Simulation summary

crystal; case; functional; remark; initial-state oxygen 1s core-electron binding energy minus its mean value in the film without defects [eV]; ΔE_B(O 1s, initial state) with respect to the same site in the defect-free cell [eV]
low-density a-InGaZnO4 (ρ = 4.75 g/cm³); "O atom (bonded to 2 In and 1 Zn; 3.28 Å from the defect) at an O vacancy (charge 0; the missing O was bonded to 2 In and 1 Ga; nearest metals Ga at 1.4 Å, In at 1.7 Å, In at 2.3 Å, Ga at 3.3 Å and Zn at 3.8 Å)"; r2SCAN; "not checked against measurements; a learned potential made the glass; with the core hole its sign may differ"; 0.16; -0.17